Simulation summary

We ran HSE06 hybrid DFT on wz-AlN:In,La with 4.17% In and 4.17% La as percentages of all cation sites (stress-free, one quasi-random Al44In2La2N48 cell, single domain) (remark: not checked against measurements) and found that its elastic constant C11 is 358 GPa, its elastic constant C12 is 137 GPa, its elastic constant C13 is 110 GPa, its elastic constant C33 is 353 GPa and its elastic constant C44 is 105 GPa.
When electron-impact ion-pair formation from gas-phase YHCl2 giving YCl2⁺ and H⁻ is calculated with PBE0-D3(BJ)//ωB97X-D3(BJ) (remark: not checked against measurements), the thermochemical threshold energy at 0 K is 8.85 eV.
When CsCl-type YTl (Pm-3m) (r2SCAN structure) is calculated with r2SCAN meta-GGA, the product ρλ of resistivity and mean free path (constant mean free path) is 19.0 ×10⁻¹⁶ Ω m².
We ran RPBE//rev-vdW-DF2 on the reaction Ti(C6H6)2(g) + 6 AlH(CH3)2(g) → TiAl(s) + 5 Al(CH3)3(g) + 3/2 C6H6(g) (remark: this method missed its lab check, putting depositions too far uphill) and found that its electronic reaction energy is -5.12 eV, its reaction free energy with each gas at 1 bar (200 °C) is -4.17 eV, its reaction free energy with each gas at 1 bar (300 °C) is -4.09 eV and its reaction free energy with each gas at 1 bar (400 °C) is -4.00 eV.
When a Cl atom (bonded to Mo, and to Ir of the surface; Cl-Mo 2.72 Å, Cl-surface Ir 2.38 Å) of intact adsorbed MoO2Cl2 on bare Ir(111) (coverage 0.98 per nm²) is calculated with RPBE ΔSCF on r²SCAN+rVV10 geometries (remark: not checked against measurements; partly dissociated, with a bond stretched by over 18%; at best metastable, as a reacted form is lower), the core-level Cl 2p3/2 binding-energy shift (relative to Cl bonded to Mo in gaseous MoO2Cl2, after adding the adsorbate-free surface's work function) is -3.33 eV.
When XeF2 adsorbed on bare Ge(100), with buckled dimers (p(2×2)) (coverage 0.78 per nm², reacted: split into Xe (unbound) and 2 × F (on Ge), 2 Xe-F bonds opened) is calculated with r²SCAN+rVV10, the shortest bond from adsorbate F to surface Ge is 1.76 Å.
We ran r²SCAN ΔSCF on r²SCAN+rVV10 geometries on a C atom (in C4H12NSi; bonded to 3 H and N; one of 2 alike) of the adsorbed product of the step O-H* + SiMe2(NMe2)2 → O-SiMe2(NMe2)* + HNMe2 on hydroxylated (-111) face of monoclinic-phase HfO2 bearing 2.3 terminal and 2.3 bridging OH groups per square nanometer (coverage 0.76 per nm²) (remark: not checked against measurements; the product may have lower forms) and found that its core-level C 1s binding-energy shift (relative to C bonded to 3 H and N in gaseous SiMe2(NMe2)2) is -0.51 eV, its initial-state part of the C 1s shift (relative to C bonded to 3 H and N in gaseous SiMe2(NMe2)2) is 0.68 eV and its final-state (screening) part of the C 1s shift (relative to C bonded to 3 H and N in gaseous SiMe2(NMe2)2) is -1.19 eV.
When an O atom (neighbours Zn at 1.99 Å (which has 4 O), Zn at 2.07 Å (5 O), In at 2.13 Å (4 O), In at 2.16 Å (4 O); 2.43 Å from the defect) at an O vacancy (charge 0; the missing O was bonded to 4 In; nearest metals In at 2.0 Å, In at 2.0 Å, In at 2.5 Å, In at 3.0 Å and Zn at 3.4 Å) in amorphous mixed oxide of indium, gallium and zinc in the atomic proportions 10:1:1 is calculated with r²SCAN with a full core hole (remark: such values missed their lab check; a learned potential made the glass; it may ionize in a larger cell), the shift of the onset of the O K-edge absorption (relative to the same atom without the defect) is -0.30 eV and the shift of the centroid of the O K-edge absorption (relative to the same atom without the defect) is -0.60 eV.
When the etch step (*O)SiF3 + H2O(g) → *OH + SiF3(OH)(g) (H2O breaking the last Si-O back bond; once the site has reacted with 1 HF) on amorphous SiO2 with a surface F coverage of 4.1 nm⁻² (at the Si that starts bonded to F at 1.56, F at 1.57, F at 1.57 and O at 1.61 Å, whose 1.61 Å bond breaks, 1.45 nm² cell) is calculated with r²SCAN+rVV10 (remark: one patch of a glass that a learned potential made; one site of one small amorphous model; the surface is metastable, as it has a lower form), the zero-point correction to the activation barrier (from the adsorbed state) is -0.08 eV, the zero-point correction to the transition-state energy (relative to the separated reactants) is 0.01 eV, the zero-point correction to the adsorption energy before reaction is 0.09 eV and the zero-point correction to the reaction energy (from the separated reactants to the separated products) is 0.02 eV.
We ran scalar-relativistic r²SCAN on a free pair of neutral cobalt and osmium atoms (lowest electronic state found, the interaction energy over the bare nuclei's repulsion) (remark: not checked against measurements) and found that its screening function (0.35 Å apart) is 0.0870, its screening function (0.4 Å apart) is 0.0671, its screening function (0.45 Å apart) is 0.0527, its screening function (0.5 Å apart) is 0.0420, its screening function (0.6 Å apart) is 0.0270 and its screening function (0.7 Å apart) is 0.0170.
We ran DFT (PBEsol) on the point defect Sn_Ti in cubic titanium carbide (remark: not checked against measurements) and found that its isotropic principal value of the elastic dipole (positive if it expands the crystal) is 11.0 eV.
When the point defect Ga_i in IGZO (P2/m) (with its cations ordered, net spin 0 μB at charge +3 and 1 μB at charge +2, in a metastable form at charge +3) is calculated with HSE06 hybrid DFT (remark: the same atoms are lower as another defect; one charge is never the lowest (negative U); from an extrapolated curve; such values missed their lab check), the relaxation energy (charge +2, from the geometry of charge +3) is 0.74 eV and the Huang Rhys factor (charge +2, from the geometry of charge +3) is 19.
We ran RPBE ΔSCF on r²SCAN+rVV10 geometries on a surface Cu atom (bonded to 9 Cu, and to Al of the adsorbate; level with the adsorbate-free surface's top heavy atom) beside reacted AlH3(NMe3) (split into C3H11AlN (on Cu) and H (on Cu)) on pristine copper (111) substrate (coverage 1.14 per nm²) (remark: its lab check passed, but had no case like this; other products may be lower) and found that its core-level Cu 2p3/2 binding energy (from the Fermi level, calibrated to one measured line) is 932.83 eV and its core-level Cu 2p3/2 binding-energy shift (relative to the substrate's own line) is 0.02 eV.
We ran r²SCAN+SOC on SnTa3S6 (P6_3/mcm) (r2SCAN structure) and found that its ballistic conductance per area (across the (0001) plane) is 0.0422 ×10¹⁵ S/m², its ballistic conductance per area (across the (10-10) plane) is 0.243 ×10¹⁵ S/m², its ballistic conductance per area (across the (11-20) plane) is 0.245 ×10¹⁵ S/m² and its ballistic conductance per area (across the (10-11) plane) is 0.230 ×10¹⁵ S/m².
We ran rev-vdW-DF2//r²SCAN+rVV10 on H2S adsorbed on hydroxylated monoclinic ZrO2(001), with 7.5 bridging OH per nm² (coverage 0.93 per nm², intact) (remark: not checked against measurements) and found that its adsorption energy (negative if bound) is -0.48 eV.
When a Ga atom (bonded to 5 O; 2.42 Å from the defect) at an O vacancy (charge +2; the missing O was bonded to 3 Ga; nearest metals Ga at 2.3 Å, Ga at 2.4 Å, Ga at 2.7 Å, Ga at 3.0 Å and Ga at 3.3 Å) in amorphous Ga2O3 is calculated with HSE06 on r²SCAN geometries (remark: such values missed their lab check; a learned potential made the glass; the sign means little, as η is near 1), the quadrupole coupling C_Q of ⁷¹Ga is 17.1 MHz.
When a single H trapped at an O vacancy in amorphous In–Zn–O with an In:Zn cation ratio of 5:1 (Fermi level at the conduction band minimum, against ½O2 and ½H2) is calculated with HSE06 (relaxed in HSE06) (remark: a learned potential made the glass; not checked against measurements), the standard deviation over sites of the formation energy (charge +1) is 0.31 eV.
We ran r²SCAN+rVV10 on rescaled rev-vdW-DF2 geometries on O in place of one Co atom in the top plane of the ferromagnetic Co(0001) surface (O relaxes off the site) (remark: the same calculation in rev-vdW-DF2 missed its lab check on pure metals; metastable, as the impurity lies lower away from the site) and found that its substitution energy (O taken from gaseous H2O minus H2, Co returned to ferromagnetic solid Co) is 1.13 eV and its segregation energy (from the like site 4.0 Å deep, negative if this site is favored) is -1.82 eV.
When AlFI3* dissociation to AlFI2* + I* on the RhAl(110) surface exposing both Al and Rh is calculated with rev-vdW-DF2 (remark: this method missed its lab check; an adsorbate has partly split; the barrier may be too low, as DFT didn't follow the whole path), the activation barrier from the adsorbed reactant is 0.18 eV.
We ran CCSD(T)//ωB97X-D3(BJ) on dissociative ionization of gas-phase SiClBr3 by electron impact to give SiBr3⁺ + Cl + 2e⁻ (remark: not checked against measurements) and found that its thermochemical threshold energy at 0 K is 12.08 eV.
We ran ωB97M-V//ωB97X-D3(BJ) on the gas-phase dissociation PCl2(OtBu) → PCl(OtBu) + Cl (remark: not checked against measurements) and found that its bond dissociation energy at 0 K is 3.53 eV.
We ran ωB97M-V//ωB97X-D3(BJ) on the O⁻ + HfCl dissociation channel of isolated HfOCl⁻ (remark: not checked against measurements) and found that its dissociation energy at 0 K is 7.83 eV.
We ran LAK + Boltzmann transport with a constant relaxation time on lutetium tetraboride (P4/mbm) (r2SCAN structure) (remark: the same calculation in r2SCAN missed its lab check on Hall coefficients for a constant mean free path; so anisotropic that a polycrystal's value can lie far from the mean) and found that its ordinary weak-field Hall coefficient at 295 K (negative if electron-like) (field along a) is -3.37 ×10⁻¹⁰ m³/C, its ordinary weak-field Hall coefficient at 295 K (negative if electron-like) (field along c) is -13.0 ×10⁻¹⁰ m³/C and its ordinary weak-field Hall coefficient at 295 K (negative if electron-like) (averaged over directions) is -6.57 ×10⁻¹⁰ m³/C.
We ran r²SCAN with a full core hole on an O atom (neighbours Ga at 1.82 Å (which has 4 O), In at 2.19 Å (6 O), In at 2.31 Å (6 O), In at 2.41 Å (6 O)) in a-InGaO (In:Ga = 3:1) (defect-free, quenched sample 3, 1 eV broadening, energy scale calibrated to ZnO's measured peak) (remark: such values missed their lab check; a learned potential made the glass) and found that its onset of the O K-edge absorption (where the cross-section reaches 0.25 Mb) is 532.27 eV, its centroid of the O K-edge absorption (over 528 to 548 eV) is 538.09 eV, its peak energy of the O K-edge absorption (1st of 4 peaks) is 534.0 eV, its peak energy of the O K-edge absorption (2nd of 4 peaks) is 536.3 eV, its peak energy of the O K-edge absorption (3rd of 4 peaks) is 538.8 eV and its peak energy of the O K-edge absorption (4th of 4 peaks) is 541.1 eV.
When a surface Mo atom (bonded to 10 Mo, and to Si of the adsorbate; 0.1 Å above the adsorbate-free surface's top heavy atom) beside the adsorbed product of the step SiH3* → SiH2* + H* (earlier: SiH4 dissociates at its bond to H) on pristine molybdenum (110) substrate (coverage 0.89 per nm²) is calculated with PBEsol ΔSCF on r²SCAN+rVV10 geometries (remark: its lab check passed, but had no case like this; the product may have lower forms), the core-level Mo 3d5/2 binding energy (from the Fermi level, calibrated to one measured line) is 227.75 eV and the core-level Mo 3d5/2 binding-energy shift (relative to the substrate's own line) is -0.14 eV.
We ran r²SCAN+rVV10 on a 3-layer stack of BN in Ab Ca Ab stacking (sites lettered from the bottom, anions in capitals) (remark: not checked against measurements) and found that its interlayer binding energy (per interface) is 20.77 meV/Å².
We ran r2SCAN meta-GGA on SiC (polytype 3C, space group F-43m, dopant As, Si-site dopant occupancy 3.12%, concentration 1.5×10²¹ cm⁻³) (periodic array of neutral dopants, at the undoped r2SCAN lattice) (remark: not checked against measurements) and found that its mean linear lattice strain if the cell were freed is 0.098 %, its linear lattice strain per dopant density is 0.65 Å³ and its calculated change in the band gap from the dopants' lattice strain alone is 0.002 eV.
When the gas-phase dissociative electron attachment e⁻ + AsCl2(NEt2) → AsCl(NEt2) + Cl⁻ is calculated with r²SCAN-D4//ωB97X-D3(BJ) (remark: not checked against measurements), the thermochemical threshold energy at 0 K is -0.27 eV.
We ran HSE06 hybrid DFT on P on Si's site next to interstitial O in 4H-SiC (P63mc) (4H polytype, charge 0, spin 1/2, on the hexagonal site of Si, about Cs symmetry, nucleus: O with 1 C at 1.41 Å and 1 P at 1.59 Å, part of the defect, 1.59 Å from the atom with the most spin) (remark: this charge is never the stable one) and found that its net p spin on the atom (in its PAW sphere) is 0.005 electrons.
We ran harmonic transition-state theory on optB88-vdW//rev-vdW-DF2 on *Al(CH3CH(CH2)CH3)3Cl → *Al(CH3CH(CH2)CH3)2Cl + *CH3CH(CH2)CH3 on IrAl(110) (Al/Ir termination) (remark: the same calculation in rev-vdW-DF2 missed its lab check on barriers; a bond is so stretched that an adsorbate may be little more than its pieces; the path may not begin at the reactant's pose; DFT didn't follow the whole path) and found that its log10 of the forward rate constant in s⁻¹ (200 °C) is 11.8, its log10 of the forward rate constant in s⁻¹ (300 °C) is 12.0 and its log10 of the forward rate constant in s⁻¹ (400 °C) is 12.2.
We ran ωB97M-V/SMD//B3LYP-D4 with no outer waters on the aqueous equilibrium [Sc(H2O)7]³⁺ + C3H2O4²⁻ ⇌ [Sc(C3H2O4)(H2O)4]⁺ + 3 H2O (ligand, in any protonation state: malonate) (remark: this method missed its lab check; the method's mean absolute error on like measurements is 8.1 log units) and found that its log10 of the binding constant at 25 °C is 22.3 and its standard Gibbs energy of reaction at 25 °C is -127.3 kJ/mol.
When the aqueous cleavage of the Si-H bond of Si(BH3⁻)(SiH3)(OH)-H (a cluster model of silicon with boron) by HF (3 further explicit waters, etchant at 1 mol/L, associative path) is calculated with DLPNO-CCSD(T)/CBS//B3LYP-D4 plus ωB97M-V/SMD solvation (remark: this method missed its lab check), the Gibbs energy barrier at 25 °C (largest rise from the reactants or any minimum reached first) is 123.3 kJ/mol and the log10 of the Eyring rate per bond in s⁻¹ (25 °C, 1 mol/L of etchant) is -8.8.